Simulation summary

Calculations on tetragonal Ba6Zn2MnHfMo2O18 [I4/mmm] with r²SCAN yield a largest atomic moment of 2.48 μB, a magnetisation of 0.00 T and a lead of parallel spins over the best other order of -8 meV per magnetic atom.
With r²SCAN, we obtain for UCr4C4 [I4/m] (remark: the magnetic order is undecided) a largest atomic moment of 1.46 μB, a magnetisation of 0.00 T, a size of the spin polarisation at Fermi level of 0.00 % and a lead of parallel spins over the best other order of -17.2 meV per magnetic atom.